Simulation summary

Formula & Symmetry & Method & Result \\
\hline
Gd5Sc3O12 & I212121 & r2SCAN, with HSE06's ε∞ & highest zone-centre vibrational frequency including the LO shift 646 cm⁻¹ \\
Bi25FeO39 & P1 & r2SCAN+U, with HSE06's ε∞ & highest zone-centre vibrational frequency including the LO shift 653 cm⁻¹ \\
MnTiO4 & Cmmm & r2SCAN+U, with PBEsol+U's ε∞ & highest zone-centre vibrational frequency including the LO shift 801 cm⁻¹; Δn(0) 1.71 \\
Ti$_2$O$_3$ & Pbca & r2SCAN+U, with HSE06's ε∞ & highest zone-centre vibrational frequency including the LO shift 740 cm⁻¹ \\